KNaLa2Ti4O12 (space group Imm2) by DFT-PBE → mean distance from Na to its 12 nearest neighbours 2.851 Å